DFT results

* BiSI [Pnma]: r2SCAN+rVV10 with independent particles and r2SCAN+rVV10's gap, where absorption reaches 1 per μm (remark: by direct transitions alone, 0.22 eV above the indirect gap) photon energy at which the absorption coefficient reaches 1 μm⁻¹ 2.17 eV